formula	space group	system	method	remark	result
amorphous InGaZnO4	-	Ga atom (bonded to 4 O at 1.82 to 1.85 Å), defect-free, quenched sample 6	LAK on r2SCAN geometries	such values missed their lab check; a learned potential made the glass	nuclear quadrupole coupling constant C_Q of ⁷¹Ga 8.9 MHz
4H-SiC(0001):H (one H on every first-layer Si)	-	surface Si atom (bonded to 3 C, and to O of the adsorbate; level with the adsorbate-free surface's top heavy atom) beside reacted atomic O (turned into OH (with H from the slab, on Si)), adsorption density 1.02 nm⁻²	PBEsol ΔSCF on r2SCAN+rVV10 geometries	other products may be lower	Si 2p3/2 core-level binding energy (CLBE, from the surface's pre-adsorption vacuum level, aligned to one measured peak) 105.94 eV; ΔBE(Si 2p3/2) vs. the substrate peak 0.35 eV
the aqueous cleavage of the Ge-Si bond of Ge(SiH3)(OH)2-SiH3 (a cluster model of SiGe) by water (helped by HF)	-	3 further explicit waters, etchant at 1 mol/L, an alternative to the lowest path found, direct path with no adduct	PBE0-D3(BJ)/SMD//B3LYP-D4	this method missed its lab check; ωB97M-V's barriers for Ge and SiGe are far above those from measured etch rates	activation free energy at 25 °C (largest rise from the reactants or any earlier minimum) 158.9 kJ/mol
Si-O hydrolysis step in acidic wet etching of SiO2 (modeled by the SiF3-OSi(OH)3 cluster) with aqueous H3O⁺	-	3 additional explicit water molecules, 1 M etchant, associative mechanism	r2SCAN-D4/SMD//B3LYP-D4	this method missed its lab check; probably too high, as the hydronium must stay beside the bond	Gibbs free energy of the third intermediate (adduct) relative to the separated reactants at 25 °C 53.7 kJ/mol; G_rel of the 4th TS (Si–O bond-breaking step, 25 °C, separated reactants as reference) 63.3 kJ/mol; G(product complex) − G(separated reactants) at 25 °C 43.0 kJ/mol
bare Mo(110)	-	reaction [C5H7O2]* + Mo(NMe2)4 → NMe2* + [C5H7O2]Mo(NMe2)3* (Mo(NMe2)4 = tetrakis(dimethylamido)molybdenum) at a full inhibitor layer of acetylacetone (enol) (bound by Hacac → C5H7O2* + ½ H2; 3.3 per nm²), less one molecule per cell,, 1.54 nm² cell	optB88-vdW//r2SCAN+rVV10	not checked against measurements; the reference layer relaxed to a lower form	reaction energy to the adsorbed products, relative to the separated reactants 1.82 eV
α-Al2O3	-	O(i)–C(Al) pair, charge +2, C1 symmetry, local vibrational mode: the highest of 5	HSE06 at r2SCAN's lattice	its lab check passed, but had no case like this	ω_harm 1195 cm^-1
SiF2 on the (111) surface of iridium	-	-	optB88-vdW//rev-vdW-DF2	the same calculation in rev-vdW-DF2 missed its lab check	adsorption energy, with more negative values meaning stronger binding -3.11 eV; ΔE_form with HF, SiH4 and H2 gases as the energy reference -4.31 eV
slab model of the tetragonal ZrO2 (001) surface (P42/nmc, free-standing, 6 cation layers)	-	indexing cell: 3.6 × 3.6 × 5.2 Å, adsorbates: none	one-shot HSE06 on r2SCAN+rVV10 orbitals and geometries	not checked against measurements; the k-mesh can miss a band edge	electron affinity from the bulk CBM, averaged over both surfaces 3.04 eV
amorphous Ga2O3 (a-Ga2O3)	-	O atom (neighbours Ga at 1.86 Å (which has 5 O), Ga at 1.89 Å (4 O), Ga at 1.91 Å (5 O); 2.31 Å from the defect) at an O vacancy (charge +2; the missing O was bonded to 4 Ga; nearest metals Ga at 1.9 Å, Ga at 2.1 Å, Ga at 2.4 Å, Ga at 2.6 Å and Ga at 3.1 Å), 1 eV line broadening, absolute energy scale set by the measured peak of ZnO	LAK with a full core hole on r2SCAN geometries	not checked against measurements; a learned potential made the glass	peak photoabsorption cross section in the single-peaked O K-edge spectrum 1.37 Mb
cubic SrTiO3	Pm-3m	Al on Sr's site	HSE06 + a hydrogenic model with r2SCAN's band mass	the host's gap is unsure; this method missed its lab check	charge-state transition level (1+/0) referenced to the VBM 3.33 eV; charge-state transition level (1+/0) under the CBM 0.00 eV
gas-phase EI fragmentation SiCl4 + e⁻ → [SiCl3]⁺ + Cl + 2e⁻	-	-	B2GP-PLYP-D3(BJ)//ωB97X-D3(BJ)	not checked against measurements	thermochemical reaction threshold ΔE(0 K) 12.43 eV
gaseous Ta(NtBu)Cl⁻	-	doublet, anion of: (tert-butylimido)chlorotantalum	ωB97X-D3(BJ)	-	q_Hirshfeld(Ta) -0.05 e; q_Hirshfeld(NtBu) -0.55 e; q_Hirshfeld(Cl) -0.40 e; integrated spin density on the Ta atom (Hirshfeld partitioning) 1.02; Hirshfeld spin population of the tert-butylimido group -0.03; integrated spin density on the Cl atom (Hirshfeld partitioning) 0.01
diamond cubic Si	Fd-3m	Ta on Si's site, net spin 1 μB at charge 0 and 2 μB at charge -1	r²SCAN	such barriers missed their lab check, and real ones can be far lower	classical thermal barrier for electron capture from the 1D configuration-coordinate model, starting charge state 0 0.50 eV; ΔEb for e⁻ capture (Marcus), initial charge state 0 0.47 eV; Marcus activation energy for hole capture by the defect in charge state -1 2.02 eV
amorphous WO3 with 4.1 OH per nm² (a model of tungsten's native oxide) versus amorphous SiO2 with 4.1 OH per nm²	-	initial uptake of tricarbonyl(trimethylenemethane)ruthenium with no inhibitor, precursor at 10 Pa	transition-state theory on rev-vdW-DF2//r2SCAN+rVV10 (no better than guessing on published processes)	this method missed its lab check on sticking probabilities; first steps on ideal surfaces, not a film's selectivity; one patch of a glass that a learned potential made; the limits are for a further step that takes 1 s or no time; the reference surface relaxed to a lower form; the slab has a lower form; this approach missed its lab check on selectivity	lower bound of log10 of the oxidized-W-to-SiO2 uptake-rate ratio at 250 °C -2.9; lower bound of log10 of the oxidized-W-to-SiO2 uptake-rate ratio at 350 °C -4.4; upper limit of lg(R_W,ox/R_SiO2) at T = 250 °C 2.3; upper limit of lg(R_W,ox/R_SiO2) at T = 350 °C 4.1
O interstitial in amorphous In-Ga-Zn-O (In:Ga:Zn = 1:4:1)	-	at a site where it rests at charge 0 as a peroxide ion, with O bonded to Ga at 1.92 Å, Ga at 1.95 Å, and O bonded to Zn at 2.07 Å, In at 2.25 Å, Fermi level at the conduction band minimum, against ½O2	HISS	a learned potential made the glass; not checked against measurements, and a related check on crystals missed; a single hole may be bound too weakly; one site in one model	E_f (q = -1) -1.17 eV
amorphous Ga-Zn oxide (Ga:Zn = 1:1)	-	Zn atom (neighbours O at 1.95, 2.05 and 2.15 Å; H at 1.56 Å; nearest metal Ga at 3.05 Å; 1.56 Å from the defect) at an O vacancy holding two H (charge 0; as two H on metals; the missing O was bonded to 2 Ga and 2 Zn; nearest metals Ga at 1.9 Å, Zn at 2.3 Å, Zn at 2.7 Å, Zn at 3.0 Å and Ga at 3.0 Å)	r²SCAN	not checked against measurements; a learned potential made the glass; with the core hole its sign may differ	Zn 1s binding energy shift in the initial-state approximation, relative to the Zn mean in the pristine film 0.17 eV; initial-state chemical shift of the Zn 1s XPS binding energy from the same atom's defect-free value -0.12 eV
monoclinic HfO2	P21/c	point defect Mn(Hf), charge 0, spin 3/2, about C1 symmetry, nucleus: O with 1 Mn at 2.05 Å and 3 Hf at 2.16 to 2.27 Å, 2.05 Å from the atom with the most spin	r2SCAN on HSE06 geometries	-	¹⁷O nuclear quadrupole coupling e²Qq/h -2.76 MHz; spin density integrated over the atom's Voronoi cell -0.005 electrons
gaseous Sc(SiMe3)Cl	-	name: chloro(trimethylsilyl)scandium	ωB97M-V//ωB97X-D3(BJ)	not checked against measurements	adiabatic ionisation potential (AIP) for forming the rearranged cation 5.90 eV
gaseous RhCp(C4H6)⁻	-	doublet, anion of: (butadiene)(cyclopentadienyl)rhodium	ωB97X-D3(BJ)	the ion is at best metastable	distance from the Rh centre to the nearest ligand C atom 2.079 angstrom; max. central atom-ligand distance d(Rh-C) 2.708 angstrom; C4H6-Rh-Cp angle 169 degrees
isolated Mo adatom on Co(0001) under 3% biaxial compressive strain	-	-	RPBE	-	nearest-neighbor Co distance at the saddle point of the minimum-barrier hop 2.19 angstrom; perpendicular height at the transition state for the most favourable hop, referenced to the clean surface's highest atom 1.72 angstrom; Bader charge at the transition state for the most favourable hop 0.37 e; abs(ms) of the adatom from Hirshfeld partitioning, saddle point of the lowest-barrier hop 1.07 Bohr magnetons
Sb-doped monoclinic Hf0.5Zr0.5O2 (P21/c) with Sb on 6.25% of cation sites and charge-compensating vacancies on 1.56% of O sites	-	zero pressure, one Hf15Zr15Sb2O63 SQS	HSE06 on r2SCAN+rVV10 geometries	not checked against measurements	HOMO offset relative to the polar orthorhombic Pca2_1 phase, with levels aligned at the anions 0.05 eV; conduction band minimum relative to that of the polar Pca21 phase (aligned at the anions) -0.19 eV
single H atom interacting with a free-standing graphene sheet with one C vacancy	-	-	RPBE-D3(0) on r2SCAN+rVV10 geometries	barely checked against measurements	energy released on binding the free atom at its most stable site 4.40 eV; energy relative to ½ H2 (at its deepest site) -2.11 eV; energy relative to an adatom on the pristine sheet (at its deepest site) -3.57 eV
SiO2(101) (α-cristobalite, single SiOH: 4.9 nm⁻²)	-	O atom (in C6H19BHfN3O2; bonded to B and Hf; accepting an H bond from O) of the adsorbed product of the step B-O-H* + Hf(NMe2)4 → B-O-Hf(NMe2)3* + HNMe2 (earlier: BCl3 binds at O-H and loses Cl as HCl, then H2O replaces the grafted group's Cl with OH, releasing HCl (twice)), adsorption density 0.61 nm⁻²	r2SCAN ΔSCF on r2SCAN+rVV10 geometries	not checked against measurements; the product may have lower forms	shift in O 1s core ionisation energy relative to oxygen attached to 2 H in H2O gas -3.07 eV; O 1s CLS in the initial-state approximation, relative to O bonded to 2 H in an isolated H2O molecule -0.07 eV; final-state relaxation contribution to the O 1s chemical shift from oxygen bonded to 2 hydrogen atoms in the free H2O molecule -3.00 eV
gaseous Si(vinyl)F	-	name: fluoro(vinyl)silicon	ωB97M-V//ωB97X-D3(BJ)	not checked against measurements	vertical ionization energy 9.07 eV; adiabatic IE 8.75 eV; vertical electron affinity 0.36 eV; adiabatic electron affinity Eea 0.63 eV; negative-ion vertical detachment energy 0.75 eV